First-principles data

| Crystal | Space group | System | Functional | Result |
|---|---|---|---|---|
| SnGe3S2Se2 | No. 160 | -1% biaxial strain in the (0001) plane | DFT (PBEsol) | lowest optical phonon frequency at Γ (imaginary shown as negative) 54.92 1/cm |
| Pb2TeSe4S2 | No. 5 | - | r2SCAN+rVV10 | heat of formation -0.15 eV atom⁻¹ |